DFT results

HSE06 hybrid DFT predicts that Ta$_2$WB$_6$ (R$\bar{3}$m, rhombohedral) (remark: without LO-TO splitting) has a highest phonon wavenumber at q = 0 (without LO–TO splitting) of 883 1/cm.
DFT-LDA predicts that CdRhNiIn (F$\bar{4}$3m, cubic) (remark: without LO-TO splitting) has a highest phonon wavenumber at q = 0 (without LO–TO splitting) of 201 1/cm.